DFT results

compound, case, functional, remark, ΔEB(Ga 2p) with respect to the pristine-film Ga average [eV]
low-density non-crystalline InGaZnO4 (mass density 5.24 g/cm³), "Ga atom (neighbours O at 1.83, 1.85 and 1.90 Å; H at 1.60 Å; nearest metal Zn at 3.13 Å; 1.6 Å from the defect) at an O vacancy holding one H (charge +1; as H on metal; the missing O was bonded to 2 In, 1 Ga and 1 Zn; nearest metals Ga at 1.8 Å, Zn at 2.0 Å, In at 2.5 Å, In at 3.1 Å and In at 3.7 Å)", LAK ΔSCF on r2SCAN geometries, "not checked against measurements; a learned potential made the glass; without the cell's charged background, about 0.2 eV higher per unit of positive charge", -0.18